## orthorhombic AgBiCs2 in Cmcm
r2SCAN results
volume: 44.5 Å³/atom

## monoclinic O6Rh2SnZn in P2/c
r2SCAN+rVV10 results
volume: 11.4 Å³/atom

## Sr2LaScO5 in P21
r2SCAN results
volume: 15.5 Å³/atom

## triclinic Be2Cu2O5 in P1
r2SCAN results
volume: 9.7 Å³/atom

## tetragonal AgCsF4 in I4/mcm
r2SCAN results
volume: 20.7 Å³/atom

## orthorhombic H6PrY2 in Immm
r2SCANh results
volume: 12.5 Å³/atom

## orthorhombic Ga3InN4 in Pmc21
r2SCANh results
volume: 12.2 Å³/atom

## monoclinic B2Ti3 in C2/m
r2SCAN results
volume: 12.0 Å³/atom